DFT results

UO3 (Pnma), no spin
functional: DFT-r2SCAN
ρ: 6.55 g/cm^3
cohesive energy of the solid: 6.73 eV atom⁻¹
measured: UO3 (monoclinic): density = 8.017 g/cm³

Li2MnSn (P4/nmm)
functional: DFT-r2SCAN
ρ: 4.49 g/cm^3
cohesive energy of the solid: 2.76 eV atom⁻¹

HfTaBe4C4 (P-3m1)
functional: DFT-r2SCAN
ρ: 8.35 g/cm^3
energy relative to the most stable decomposition products: 31 meV per atom
cohesive energy of the solid: 6.51 eV atom⁻¹
DOS at E_F: 0.08 per eV per atom

MnIrSi (Pnma)
functional: DFT-r2SCAN
ρ: 10.72 g/cm^3
energy relative to the most stable decomposition products: -122 meV per atom
cohesive energy of the solid: 5.72 eV atom⁻¹
DOS at E_F: 0.05 per eV per atom

shandite-type Ni3Sn2S2 (R-3m)
functional: r2SCAN+rVV10
ρ: 7.08 g/cm^3
energy relative to the most stable decomposition products: 3 meV per atom
cohesive energy of the solid: 4.39 eV atom⁻¹
DOS at E_F: 0.40 per eV per atom
measured: density = 6.97 g/cm³ (rhombohedral, calculated from X-ray cell)

Ba2FeAl3O8 (P3)
functional: r2SCAN+U
ρ: 4.18 g/cm^3
energy relative to the most stable decomposition products: 30 meV per atom

Ti9N (P6_3/mmc)
functional: DFT-r2SCAN
ρ: 4.66 g/cm^3
energy relative to the most stable decomposition products: 37 meV per atom
cohesive energy of the solid: 5.09 eV atom⁻¹
DOS at E_F: 0.86 per eV per atom

Sr2PI (R-3m)
functional: r2SCAN+rVV10
ρ: 4.05 g/cm^3
energy relative to the most stable decomposition products: -75 meV per atom
cohesive energy of the solid: 3.90 eV atom⁻¹

rhombohedral CsGeCl3 (R3m)
functional: r2SCAN+rVV10
ρ: 3.37 g/cm^3
energy relative to the most stable decomposition products: -16 meV per atom
cohesive energy of the solid: 3.35 eV atom⁻¹
measured: CsGeCl3 (hexagonal): density = 3.15 g/cm³ (298 K)

Mn3V7O10 (P2/m)
functional: r2SCAN+rVV10
ρ: 5.69 g/cm^3
energy relative to the most stable decomposition products: 99 meV per atom
cohesive energy of the solid: 5.83 eV atom⁻¹

Na9Sm6NbO16 (P2/m)
functional: DFT-HSE06
ρ: 5.33 g/cm^3

VReCo2Si2 (Imm2)
functional: DFT-r2SCAN
ρ: 9.93 g/cm^3
energy relative to the most stable decomposition products: 36 meV per atom
cohesive energy of the solid: 5.60 eV atom⁻¹
DOS at E_F: 0.53 per eV per atom

Li3AlCrN4 (I-4)
functional: DFT-r2SCAN
ρ: 2.78 g/cm^3
energy relative to the most stable decomposition products: 141 meV per atom
cohesive energy of the solid: 4.24 eV atom⁻¹

BaPd3As2Te2 (R-3m)
functional: r2SCAN+rVV10
ρ: 6.73 g/cm^3
energy relative to the most stable decomposition products: 160 meV per atom
cohesive energy of the solid: 3.99 eV atom⁻¹

Li2MgSi (P6_3mc)
functional: DFT-r2SCAN
ρ: 1.60 g/cm^3
energy relative to the most stable decomposition products: -26 meV per atom
cohesive energy of the solid: 2.66 eV atom⁻¹
DOS at E_F: 0.07 per eV per atom

CsFe(CO3)2 (R-3c)
functional: DFT-r2SCAN
ρ: 3.65 g/cm^3
cohesive energy of the solid: 5.42 eV atom⁻¹

Hg2CdO2 (C2/m)
functional: DFT-r2SCAN
ρ: 10.53 g/cm^3
energy relative to the most stable decomposition products: 18 meV per atom
cohesive energy of the solid: 2.20 eV atom⁻¹

double perovskite NaLaMgTeO6
functional: DFT-r2SCAN
ρ: 5.61 g/cm^3
energy relative to the most stable decomposition products: -14 meV per atom
cohesive energy of the solid: 5.02 eV atom⁻¹

defect chalcopyrite HgAl2S4
functional: DFT-r2SCAN
ρ: 3.98 g/cm^3
energy relative to the most stable decomposition products: -34 meV per atom
measured: density = 4.11 g/cm³ (tetragonal, chalcopyrite type, X-ray density)

Hf2Os3Sb2 (R3m)
functional: rev-vdW-DF2
ρ: 15.01 g/cm^3
energy relative to the most stable decomposition products: 146 meV per atom

CuFe3O6 (R32)
functional: DFT-r2SCAN
ρ: 5.50 g/cm^3
energy relative to the most stable decomposition products: 55 meV per atom
cohesive energy of the solid: 4.86 eV atom⁻¹

SrFe2O4 (Ama2)
functional: DFT-r2SCAN
ρ: 4.16 g/cm^3
cohesive energy of the solid: 5.35 eV atom⁻¹

Hf2Co3Ni3Si4 (P6/mmm)
functional: DFT-r2SCAN
ρ: 9.07 g/cm^3
energy relative to the most stable decomposition products: 83 meV per atom
cohesive energy of the solid: 5.57 eV atom⁻¹
DOS at E_F: 0.67 per eV per atom

Rb5Nb4VO15 (P4)
functional: r2SCAN+rVV10
ρ: 4.72 g/cm^3
energy relative to the most stable decomposition products: 35 meV per atom
cohesive energy of the solid: 5.85 eV atom⁻¹

AgPdF4 (C2/m)
functional: DFT-r2SCAN
ρ: 5.44 g/cm^3
cohesive energy of the solid: 3.15 eV atom⁻¹

magnesite (MgCO3) (R-3c)
functional: r2SCAN+rVV10
ρ: 3.05 g/cm^3
energy relative to the most stable decomposition products: -178 meV per atom
cohesive energy of the solid: 5.87 eV atom⁻¹
measured: density = 3.05 g/cm³ (magnesite, approximate, natural mineral), cohesive energy = 5.648 eV per atom

BaEr2CoO5 (Immm)
functional: DFT-PBE
ρ: 8.30 g/cm^3
energy relative to the most stable decomposition products: 73 meV per atom
DOS at E_F: 0.21 per eV per atom

Na2ZnSn5 (C2)
functional: DFT-r2SCAN
ρ: 5.16 g/cm^3
cohesive energy of the solid: 2.66 eV atom⁻¹

trigonal FeGa2S4
functional: r2SCAN+rVV10
ρ: 3.84 g/cm^3

Rb2LiAlSb2 (Ibam)
functional: DFT-PBE
ρ: 3.75 g/cm^3
energy relative to the most stable decomposition products: -99 meV per atom
cohesive energy of the solid: 2.51 eV atom⁻¹

LiMnNiSi (F-43m)
functional: DFT-PBE
ρ: 5.24 g/cm^3
energy relative to the most stable decomposition products: 106 meV per atom
cohesive energy of the solid: 4.00 eV atom⁻¹
DOS at E_F: 0.18 per eV per atom

Tl2SnSb2Se6 (P-3)
functional: r2SCAN+rVV10
ρ: 6.31 g/cm^3
energy relative to the most stable decomposition products: 20 meV per atom
cohesive energy of the solid: 3.11 eV atom⁻¹